Simulation summary

| Formula | Symmetry | Theory | Result |
|---|---|---|---|
| cubic Ga₄AgGeSb₃ | P4̄3m | r2SCAN+D4 | formation energy per atom -0.04 eV/atom |
| Co2PdPtGe2 | P4mm | r2SCAN+DMFT at 600 K with a fixed double counting | proportion of states on the magnetic ions at the poorer edge of the DMFT band gap, defined as 0 if the gap is absent or set by a broad band 0.00 % |
| monoclinic Al₂Cu₂O₅ | C2/m | r²SCAN | highest magnetic moment on any atom 0.64 Bohr magnetons; volume magnetization μ_0M 0.00 T; energy by which FM order is favored over the best competing order -18 meV per magnetic atom |
| tetragonal V₈La₄Ba₃KO₂₄ | P4/mmm | r²SCAN | formation energy per atom -3.10 eV/atom |
| tetragonal IrNi₂Cr | P4₂/mmc | r²SCAN | formation energy per atom -0.08 eV/atom |
| hexagonal TlPt₄La | P6₃mc | r²SCAN | net magnetization 0.00 μB per atom |
| tetragonal Al₃Ti₅Ba | P4/nmm | r²SCAN | highest magnetic moment on any atom 0.78 Bohr magnetons; volume magnetization μ_0M 0.01 T; spin polarization ratio at the Fermi energy (absolute value) 2 % |
| trigonal PtAg₄Se₃ | P3̄ | PET-MAD, harmonic, on a structure that the potential relaxed and DFT didn't | MLIP-predicted lowest ω_opt(Γ) (< 0 if imaginary) 8 1/cm; highest zone-centre mode wavenumber from an ML force field neglecting LO/TO splitting 227 1/cm; lowest phonon frequency at cell-doubling wavevectors from a machine-learning potential (negative if imaginary) 5 1/cm; most negative phonon frequency (MLIP, 0 if no imaginary modes) 0 1/cm; maximum phonon frequency (machine-learning potential) 227 1/cm; mean phonon frequency ⟨ω⟩ (MLIP) 122 1/cm |